the second intermediate in the aqueous cleavage of the In-O bond of [In(OH)3-OSi(OH)3]⁻ (a cluster model of a silicate of In) by HF (3 further explicit waters, etchant at 1 mol/L, a path on which the metal first binds the new group; at this point: with the bond whole and a new group other than water on the metal) was studied in B3LYP-D4/C-PCM, where its In-O bond distance (bond to the leaving group) equals 2.373 Å, its new-bond length d(In–F) equals 2.095 Å and its angle of the new bond relative to the bond to the leaving group equals 179 degrees.